According to r²SCAN+rVV10, HfGeCl6 in P-31c has a shear modulus G of 7.7 GPa, a Young's modulus of 19.9 GPa, a Poisson ratio (ν) of 0.29, a density of 3.60 g cm⁻³, a bulk modulus of 14.9 GPa and an AU of 0.94.

According to r2SCAN, Mg2Pd5Pt4 in P-1, No. 2 has a shear modulus G of 62.7 GPa, a Young's modulus of 168 GPa, a Poisson ratio (ν) of 0.34, a density of 13.5 g cm⁻³, a bulk modulus of 178 GPa and an AU of 0.79.

At the r2SCAN level, Ti4AsPN2 in P-6m2, No. 187 shows a shear modulus G of 130 GPa, a Young's modulus of 321 GPa, a Poisson ratio (ν) of 0.23, a density of 5.41 g cm⁻³, a bulk modulus of 199 GPa and an AU of 0.27.

At the r2SCAN level, TaNi4Ga in C2/m, No. 12 shows a shear modulus G of 76.4 GPa, a Young's modulus of 205 GPa, a Poisson ratio (ν) of 0.34, a density of 11.1 g cm⁻³, a bulk modulus of 214 GPa and an AU of 1.5.

At the r2SCAN level, ZrTi2S in Cmcm, No. 63 shows a shear modulus G of 86.0 GPa, a Young's modulus of 216 GPa, a Poisson ratio (ν) of 0.25, a density of 5.56 g cm⁻³, a bulk modulus of 145 GPa and an AU of 0.11.

At the r²SCAN+rVV10 level, Ba4In2Se2S5 in P4/mbm, No. 127 shows a shear modulus G of 19.0 GPa, a Young's modulus of 49.1 GPa, a Poisson ratio (ν) of 0.29, a density of 4.92 g cm⁻³, a bulk modulus of 38.4 GPa and an AU of 0.39.

According to r2SCAN, V2MoNi in P4/mmm, No. 123 has a shear modulus G of 88.1 GPa, a Young's modulus of 232 GPa, a Poisson ratio (ν) of 0.31, a density of 8.04 g cm⁻³, a bulk modulus of 207 GPa and an AU of 0.11.

According to r²SCAN+rVV10, C36H34N2NiO6 in P-1, No. 2 has a shear modulus G of 7.4 GPa, a Young's modulus of 19.0 GPa, a Poisson ratio (ν) of 0.29, a density of 1.45 g cm⁻³, a bulk modulus of 13.0 GPa and an AU of 5.0.